{"formula": "Co4Cr", "sg": "I4/m, no. 87", "xc": "MEAM (force field)", "bulk modulus B [GPa]": 193}
{"formula": "Al5Ir2Nb", "sg": "I4/mmm, no. 139", "case": "on the lattice of NbNi2Al5", "xc": "DFT-PBEsol", "bulk modulus B [GPa]": 227}
{"formula": "TlGaTe2", "sg": "I4/mcm", "xc": "DFT-PBEsol", "bulk modulus B [GPa]": 29}
{"formula": "SnNi5", "sg": "P-62m", "xc": "DFT-r2SCAN", "remark": "doubtful", "bulk modulus B [GPa]": 189}
{"formula": "CeSc2In3", "sg": "P4/mmm", "xc": "PET-OMat-S (machine-learned potential)", "bulk modulus B [GPa]": 59}
{"formula": "UAgAl", "sg": "P63/mmc", "xc": "SevenNet-l3i5 (machine-learned potential)", "bulk modulus B [GPa]": 95}
{"formula": "PdTa", "sg": "P4/mmm, no. 123", "xc": "DFT-PBEsol", "bulk modulus B [GPa]": 230}
{"formula": "NaScTe2", "sg": "R-3m, no. 166", "xc": "DFT-PBEsol", "bulk modulus B [GPa]": 35}
{"formula": "Ag2Co4MoTi", "sg": "P-4m2, no. 115", "xc": "MACE-MPA-0 (machine-learned potential)", "bulk modulus B [GPa]": 161}
{"formula": "F3Gd", "sg": "P6_3/m, no. 176", "xc": "DFT-PBEsol", "bulk modulus B [GPa]": 68}
{"formula": "WC-type ZrSe", "sg": "P-6m2", "xc": "DFT-r2SCAN", "bulk modulus B [GPa]": 126}
{"formula": "In3Na", "sg": "Pm-3m, no. 221", "xc": "DFT-PBEsol", "bulk modulus B [GPa]": 35}
{"formula": "SrCaNI", "sg": "R-3m", "xc": "DFT-HSE06", "bulk modulus B [GPa]": 49}
{"formula": "LaPt3RhRu", "sg": "Imma, no. 74", "xc": "DFT-r2SCAN", "bulk modulus B [GPa]": 195}
{"formula": "Cd7STe6", "sg": "R3m, no. 160", "xc": "Stillinger-Weber (force field)", "bulk modulus B [GPa]": 45}
{"formula": "CoRh6Ta", "sg": "P4/mmm, no. 123", "xc": "SevenNet-l3i5 (machine-learned potential)", "bulk modulus B [GPa]": 240}
{"formula": "MgNi2Si3", "sg": "I4/mmm", "xc": "PET-OMat-S (machine-learned potential)", "bulk modulus B [GPa]": 114}
{"formula": "GaRu2W", "sg": "P4/mmm, no. 123", "xc": "DFT-r2SCAN", "bulk modulus B [GPa]": 275}
{"formula": "MoTa2Ti", "sg": "P4/mmm, no. 123", "xc": "EAM (force field)", "bulk modulus B [GPa]": 176}
{"formula": "Al4As4InP", "sg": "Imm2, no. 44", "xc": "DFT-r2SCAN", "bulk modulus B [GPa]": 75}
{"formula": "MnRu4Si3", "sg": "I4/mmm, no. 139", "xc": "MACE-MPA-0 (machine-learned potential)", "bulk modulus B [GPa]": 264}
{"formula": "Al2PtTi", "sg": "P4/mmm, no. 123", "xc": "DFT-r2SCAN", "bulk modulus B [GPa]": 152}
{"formula": "MnNi12Pd3", "sg": "P4/mmm, no. 123", "xc": "DFT-r2SCAN", "bulk modulus B [GPa]": 200}
{"formula": "Ag2AlTi", "sg": "Fm-3m, no. 225", "xc": "DFT-HSE06", "bulk modulus B [GPa]": 123}